DFT results

Compound, Symmetry, System, Functional, Remark, Result
Y2Cu2In, P4/mbm, r2SCAN structure, r2SCAN + Boltzmann transport with a constant mean free path, this method missed its lab check, ordinary weak-field Hall coefficient at 295 K (negative if electron-like) (field along a) 0.887 ×10⁻¹⁰ m³/C; ordinary weak-field Hall coefficient at 295 K (negative if electron-like) (field along c) 2.05 ×10⁻¹⁰ m³/C; ordinary weak-field Hall coefficient at 295 K (negative if electron-like) (averaged over directions) 1.27 ×10⁻¹⁰ m³/C
Mo₃Re₂C, #213, r2SCAN structure, HSE06 + Boltzmann transport with a constant mean free path, not checked against measurements, "transverse orbital magnetoresistance Δρ/ρ (averaged over three axes, with field times mean free path at 100 T nm) 3.9 %; transverse orbital magnetoresistance Δρ/ρ (averaged over three axes, with field times mean free path at 1000 T nm) 77 %; longitudinal orbital magnetoresistance Δρ/ρ (averaged over three axes, with field times mean free path at 100 T nm) 2.7 %; longitudinal orbital magnetoresistance Δρ/ρ (averaged over three axes, with field times mean free path at 1000 T nm) 35 %"
"SiH2(NHtBu)2 adsorbed on dried amorphous SiO2, with strained, exposed Si and 1.4 free OH per nm²", -, "coverage 0.69 per nm², intact", r2SCAN+rVV10, "one small patch, and a learned potential made the glass; the surface is metastable, as it has a lower form", net Bader charge on the adsorbate 0.12 e; vacuum level shift on adsorption -1.31 eV
"H–Hg pair (neutral atoms, isolated)", -, "lowest electronic state found, positive if the Hg end is positive", scalar-relativistic r2SCAN, -, dipole moment (1.3 Å apart) -0.54 D; dipole moment (1.4 Å apart) -0.36 D; dipole moment (1.5 Å apart) -0.18 D; dipole moment (1.6 Å apart) 0.00 D
the gas-phase reaction tmeda → CH3N(CH3)CHCH2 + HN(CH3)2, -, tmeda: tetramethylethylenediamine, CCSD(T)//PBE0-D3(BJ), the same calculation in ωB97M-V missed its lab check on main-group barriers, activation enthalpy at 298 K (one step) 258.2 kJ/mol
clean Si(001)-2×1 terminated by a monolayer of Sb, -, "neutral As atom on Si's site, 2.36 nm² cell", r2SCAN+rVV10, this method missed its lab check; includes a rearrangement of the surface, segregation energy from the ninth atomic layer to the third atomic layer (under a dimer row) (negative if favourable) 0.02 eV
aqueous [Cu(C2H4N4)(H2O)5]²⁺, -, "octahedral, doublet, ligand bound by 1 ring N, protonated at ring N; ligand, in any protonation state: 3-amino-1,2,4-triazole", B3LYP-D4/C-PCM with no outer waters, -, bond length from Cu to the ligand's ring N 1.969 Å; shortest bond length from Cu to water 2.025 Å; longest bond length from Cu to water 2.377 Å
Sr-site-substituted SrTiO₃ in the perovskite structure (4 Ba per 8 f.u.), -, "one quasi-random cell, (110) film at +2% biaxial strain, space group Cc, pseudocubic axes a ≤ b", DFT (LDA), not checked against measurements; for one orientation of the dopants, lattice constant a 3.918 Å; lattice constant b 3.918 Å; lattice constant c 3.979 Å; volume per formula unit 61.05 Å³; mean bond angle at the anions that join octahedra 173.0 degrees; largest deviation of a cell angle from 90° 1.8 degrees